Simulation summary

1. gaseous SnMe3(NEt2), name: (diethylamido)trimethyltin: G0W0@ωB97X-D3(BJ)//ωB97X-D3(BJ) (remark: not checked against measurements) binding energy of occupied level 2, counted from the highest, with levels of like energy grouped 10.2 eV, binding energy of occupied level 3, counted from the highest, with levels of like energy grouped 10.6 eV, binding energy of occupied level 4, counted from the highest, with levels of like energy grouped 11.9 eV, binding energy of occupied level 5, counted from the highest, with levels of like energy grouped 12.4 eV, binding energy of occupied level 6, counted from the highest, with levels of like energy grouped 12.9 eV, binding energy of occupied level 7, counted from the highest, with levels of like energy grouped 13.3 eV
2. gaseous GaMe2(OtBu), name: (tert-butoxo)dimethylgallium: G0W0@ωB97X-D3(BJ)//ωB97X-D3(BJ) (remark: not checked against measurements) binding energy of occupied level 2, counted from the highest, with levels of like energy grouped 9.8 eV, binding energy of occupied level 3, counted from the highest, with levels of like energy grouped 10.3 eV, binding energy of occupied level 4, counted from the highest, with levels of like energy grouped 12.2 eV, binding energy of occupied level 5, counted from the highest, with levels of like energy grouped 12.2 eV, binding energy of occupied level 6, counted from the highest, with levels of like energy grouped 13.0 eV, binding energy of occupied level 7, counted from the highest, with levels of like energy grouped 13.7 eV
3. gaseous SbH2(SiH3), name: dihydrido(silyl)antimony: G0W0@ωB97X-D3(BJ)//ωB97X-D3(BJ) (remark: not checked against measurements) binding energy of occupied level 2, counted from the highest, with levels of like energy grouped 10.9 eV, binding energy of occupied level 3, counted from the highest, with levels of like energy grouped 12.1 eV, binding energy of occupied level 4, counted from the highest, with levels of like energy grouped 12.9 eV, binding energy of occupied level 5, counted from the highest, with levels of like energy grouped 17.2 eV, binding energy of occupied level 6, counted from the highest, with levels of like energy grouped 18.9 eV
4. gaseous AlMe2(O2CH), name: (formato)dimethylaluminium: G0W0@ωB97X-D3(BJ)//ωB97X-D3(BJ) (remark: not checked against measurements) binding energy of occupied level 2, counted from the highest, with levels of like energy grouped 11.5 eV, binding energy of occupied level 3, counted from the highest, with levels of like energy grouped 12.5 eV, binding energy of occupied level 4, counted from the highest, with levels of like energy grouped 13.8 eV, binding energy of occupied level 5, counted from the highest, with levels of like energy grouped 14.4 eV, binding energy of occupied level 6, counted from the highest, with levels of like energy grouped 16.3 eV, binding energy of occupied level 7, counted from the highest, with levels of like energy grouped 17.2 eV
5. gaseous MgClBr, name: bromochloromagnesium: G0W0@ωB97X-D3(BJ)//ωB97X-D3(BJ) (remark: not checked against measurements) binding energy of occupied level 2, counted from the highest, with levels of like energy grouped 11.9 eV, binding energy of occupied level 3, counted from the highest, with levels of like energy grouped 12.1 eV, binding energy of occupied level 4, counted from the highest, with levels of like energy grouped 13.1 eV, binding energy of occupied level 5, counted from the highest, with levels of like energy grouped 23.6 eV, binding energy of occupied level 6, counted from the highest, with levels of like energy grouped 24.4 eV
6. gaseous Sn(OtBu)2, name: bis(tert-butoxo)tin: G0W0@ωB97X-D3(BJ)//ωB97X-D3(BJ) (remark: not checked against measurements) binding energy of occupied level 2, counted from the highest, with levels of like energy grouped 9.5 eV, binding energy of occupied level 3, counted from the highest, with levels of like energy grouped 10.0 eV, binding energy of occupied level 4, counted from the highest, with levels of like energy grouped 10.1 eV, binding energy of occupied level 5, counted from the highest, with levels of like energy grouped 11.1 eV, binding energy of occupied level 6, counted from the highest, with levels of like energy grouped 12.1 eV, binding energy of occupied level 7, counted from the highest, with levels of like energy grouped 12.4 eV
7. gaseous Ga(O2CH), name: (formato)gallium: G0W0@ωB97X-D3(BJ)//ωB97X-D3(BJ) (remark: not checked against measurements) binding energy of occupied level 2, counted from the highest, with levels of like energy grouped 11.4 eV, binding energy of occupied level 3, counted from the highest, with levels of like energy grouped 13.7 eV, binding energy of occupied level 4, counted from the highest, with levels of like energy grouped 15.3 eV, binding energy of occupied level 5, counted from the highest, with levels of like energy grouped 16.1 eV, binding energy of occupied level 6, counted from the highest, with levels of like energy grouped 16.9 eV, binding energy of occupied level 7, counted from the highest, with levels of like energy grouped 20.4 eV
8. gaseous SnMe3F, name: fluorotrimethyltin: G0W0@ωB97X-D3(BJ)//ωB97X-D3(BJ) (remark: not checked against measurements) binding energy of occupied level 2, counted from the highest, with levels of like energy grouped 13.0 eV, binding energy of occupied level 3, counted from the highest, with levels of like energy grouped 13.3 eV, binding energy of occupied level 4, counted from the highest, with levels of like energy grouped 14.3 eV, binding energy of occupied level 5, counted from the highest, with levels of like energy grouped 14.6 eV, binding energy of occupied level 6, counted from the highest, with levels of like energy grouped 16.1 eV, binding energy of occupied level 7, counted from the highest, with levels of like energy grouped 22.3 eV
9. gaseous AlCl3(NH3), name: amminetrichloroaluminium: G0W0@ωB97X-D3(BJ)//ωB97X-D3(BJ) (remark: not checked against measurements) binding energy of occupied level 2, counted from the highest, with levels of like energy grouped 11.6 eV, binding energy of occupied level 3, counted from the highest, with levels of like energy grouped 11.9 eV, binding energy of occupied level 4, counted from the highest, with levels of like energy grouped 11.9 eV, binding energy of occupied level 5, counted from the highest, with levels of like energy grouped 13.1 eV, binding energy of occupied level 6, counted from the highest, with levels of like energy grouped 14.1 eV, binding energy of occupied level 7, counted from the highest, with levels of like energy grouped 16.6 eV
10. gaseous GaCl(AsH3), name: (arsine)chlorogallium: G0W0@ωB97X-D3(BJ)//ωB97X-D3(BJ) (remark: not checked against measurements) binding energy of occupied level 2, counted from the highest, with levels of like energy grouped 10.4 eV, binding energy of occupied level 3, counted from the highest, with levels of like energy grouped 11.0 eV, binding energy of occupied level 4, counted from the highest, with levels of like energy grouped 11.3 eV, binding energy of occupied level 5, counted from the highest, with levels of like energy grouped 13.4 eV, binding energy of occupied level 6, counted from the highest, with levels of like energy grouped 13.9 eV, binding energy of occupied level 7, counted from the highest, with levels of like energy grouped 20.9 eV
11. gaseous InCp3, name: tris(cyclopentadienyl)indium: G0W0@ωB97X-D3(BJ)//ωB97X-D3(BJ) (remark: not checked against measurements) binding energy of occupied level 2, counted from the highest, with levels of like energy grouped 8.3 eV, binding energy of occupied level 3, counted from the highest, with levels of like energy grouped 9.0 eV, binding energy of occupied level 4, counted from the highest, with levels of like energy grouped 9.4 eV, binding energy of occupied level 5, counted from the highest, with levels of like energy grouped 12.4 eV, binding energy of occupied level 6, counted from the highest, with levels of like energy grouped 12.8 eV, binding energy of occupied level 7, counted from the highest, with levels of like energy grouped 13.2 eV
12. gaseous SnMe3(CH2Ph), name: (benzyl)trimethyltin: G0W0@ωB97X-D3(BJ)//ωB97X-D3(BJ) (remark: not checked against measurements) binding energy of occupied level 2, counted from the highest, with levels of like energy grouped 9.0 eV, binding energy of occupied level 3, counted from the highest, with levels of like energy grouped 10.1 eV, binding energy of occupied level 4, counted from the highest, with levels of like energy grouped 10.5 eV, binding energy of occupied level 5, counted from the highest, with levels of like energy grouped 12.0 eV, binding energy of occupied level 6, counted from the highest, with levels of like energy grouped 12.5 eV, binding energy of occupied level 7, counted from the highest, with levels of like energy grouped 13.3 eV